Calculated properties

HSE06 gives the (010) surface of MgCdZnTe3 [Imm2] (8.9 Å film) a surface energy of 0.3 J/m2.
r2SCAN gives Ga substituting for Zn in ZnMn2Te4 [I41/amd] (1 in 4) an electronic DOS in a window of about ±0.4 eV centered on the Fermi energy of 0.347 states/eV per atom, a spin polarisation near the Fermi level of 88.07 %, a total magnetic moment per cell of 32.96 μB and a largest single-site spin moment (m$_{max}$) of 4.266 μB.
r2SCAN predicts that Na substituting for Cu in chalcopyrite CuGaS2 [I-42d] (1 in 10) has a unit-cell parameter a of 5.369 angstrom, a unit cell dimension c of 10.53 angstrom, an average nearest-neighbor distance at the 4-coordinate dopant site of 2.566 angstrom and a ΔV$_{atom}$/V$_{atom}$ of 2.121 %.
MS-PBEl gives cobalt replacing iridium in Ir1 Ni3 Y2 [R$\bar{3}$m] (1 out of 4) (remark: doubtful: it includes the strain energy of another functional's geometry) a substitution energy E$_{sub}$ of 1.4 eV.
optB88-vdW predicts that a neutral Pb vacancy (site 6 of 6) in Pb6S2Se3Te [P3m1] (36-atom cell) has a calculated maximum gap around the Fermi energy of 0.674 eV and a calculated E$_{LUMO}$ − E$_{HOMO}$ of 0.000 eV.
PBEsol predicts that Ga1 N6 Sc3 Y2 [C2/m] has a Voigt–Reuss–Hill shear modulus of 126.0 GPa, a VRH Young's modulus of 309.5 GPa and a Poisson's ratio (Voigt–Reuss–Hill average) of 0.228.
HSE06 predicts that a neutral hydrogen vacancy (site 2 of 2) in β-rubidium silanide (30-site supercell) has a calculated maximum gap around the Fermi energy of 1.141 eV, a calculated E$_{LUMO}$ − E$_{HOMO}$ of 1.141 eV, a total magnetic moment per cell of 1 μB and a largest single-site spin moment (m$_{max}$) of 0.058 μB.
SCAN+rVV10 gives the (001) facet of Bi1 Sc1 Zr1 [P4/nmm] (7.9-Å-thick slab) a workfunction of 3.0 eV.
r2SCAN gives FrLuSe2 [R-3m] a direction-averaged hole mass m$_{h}$ (harmonic mean) of 0.438 m0.
PBEsol predicts that Al4 Co5 Ga1 [P4/mmm] has an electronic DOS in a window of about ±0.2 eV centered on the Fermi energy of 0.502 states/eV per atom.
LAK gives a neutral Si vacancy (site 4 of 6) in Sn3GeSi6 [Cm] (30-atom cell) a calculated E$_{LUMO}$ − E$_{HOMO}$ of 0.000 eV.
r2SCAN+rVV10 predicts that gallium replacing platinum in Pt2 Ru3 [I4/mmm] (1 out of 10) (remark: doubtful: it includes the strain energy of another functional's geometry) has a substitution energy E$_{sub}$ of -0.6 eV.
HSE06 gives the (11$\bar{2}$0) facet of C1 Hf2 Sn1 [R3m] (9.9-Å-thick slab) a workfunction of 3.6 eV.
HSEsol predicts that the (101) facet of Mn3 Ni2 [P4/mmm] (10.8-Å-thick slab) has a calculated band-gap energy of 0.0 eV.
MS-B86bl predicts that silicon replacing cobalt in Co1 Ta2 [I4/mcm] (1 out of 8) has an electronic DOS in a window of about ±0.4 eV centered on the Fermi energy of 0.907 states/eV per atom.
r2SCAN predicts that the (110) facet of Al1 Cu1 Ni1 Zn1 [P4mm] (4.1-Å-thick slab) has a surface energy of 1.5 J/m2.
r2SCAN+D3(BJ)-ATM gives a substitutional niobium impurity in gold (Au) [Im$\bar{3}$m] (1 out of 32) an electronic DOS in a window of about ±0.4 eV centered on the Fermi energy of 0.336 states/eV per atom.
r2SCAN+D3(BJ) predicts that a neutral tantalum vacancy in Mg1 Pd9 Ta2 [P4/mmm] (24-site supercell) has an electronic DOS in a window of about ±0.4 eV centered on the Fermi energy of 0.610 states/eV per atom.
PBEsol gives SrLaCu2As2 [P-3m1] (remark: without LO-TO splitting) a highest optical phonon frequency at Γ of 229 1/cm.
r2SCANh gives Br3 Cl1 H8 La4 [Pm] a calculated band-gap energy of 3.3 eV.
PBEsol gives lanthanum replacing barium in Ba1 Ga4 [I4/mmm] (1 out of 5) an electronic DOS in a window of about ±0.4 eV centered on the Fermi energy of 0.268 states/eV per atom.
BEEF-vdW predicts that the (110) facet of Al4 Co5 In1 [P4/mmm] (4.0-Å-thick slab) has an electronic DOS in a window of about ±0.2 eV centered on the Fermi energy of 1.269 states/eV per atom, a spin polarisation near the Fermi level of -57.82 % and a largest single-site spin moment (m$_{max}$) of 1.347 μB.
HSE06 predicts that the (100) facet of Ca1 Pd2 Sc2 [P4/mbm] (7.8-Å-thick slab) has a workfunction of 3.5 eV.
LAK predicts that an ultrathin sheet of bismuth selenoiodide (BiSeI) [P2$_{1}$/m] (1 layer thick) (remark: doubtful: it includes the strain energy of another functional's geometry) has a ΔE$_{f}$ of -0.5 eV/atom.
r2SCAN gives FePtMn3Ni3 [Pm] (remark: doubtful: the cells may differ in a second way, such as a distortion that only some of them made, so their differences needn't come from the stated change) an electronic DOS in a window of about ±0.4 eV centered on the Fermi energy of 0.748 states/eV per atom, a spin polarisation near the Fermi level of -42.54 % and a largest single-site spin moment (m$_{max}$) of 3.563 μB.
HSE06 gives the (010) facet of As1 Sc1 Te1 [Pnma] (7.8-Å-thick slab) a calculated band-gap energy of 0.9 eV.
AM05 gives the (010) facet of Mg1 Rh2 Zn3 [P2$_{1}$/m] (4.0-Å-thick slab) (remark: doubtful) an electronic DOS in a window of about ±0.2 eV centered on the Fermi energy of 0.458 states/eV per atom.
HSE06 predicts that a neutral calcium-on-aluminum antisite defect (site 3 of 3) in Al4 Ca2 Pd1 Pt3 [P$\bar{4}$m2] (30-atom cell, chemical potentials of the pure elements) (remark: doubtful: it includes the strain energy of another functional's geometry) has an E$_{f}$ of 1.8 eV.
PBEsol predicts that Ga3 In1 La4 [R$\bar{3}$m] has a bulk elastic modulus of 57 GPa.
HSE06 gives a neutral Al vacancy in Sc2Co3Al [R-3m] (24-atom cell) a spin polarisation near the Fermi level of 18.09 %, a total magnetic moment per cell of 14.26 μB and a largest single-site spin moment (m$_{max}$) of 1.850 μB.
HSE06 predicts that the (11$\bar{2}$0) facet of Al1 As1 Ga1 Sb1 [R3m] (6.3-Å-thick slab) has an electron affinity χ of 4.6 eV.
r2SCAN+SOC predicts that a neutral palladium vacancy (site 5 of 5) in Pd12 Sb1 Sc3 [P4/mmm] (32-site supercell) has an electronic DOS in a window of about ±0.4 eV centered on the Fermi energy of 0.466 states/eV per atom.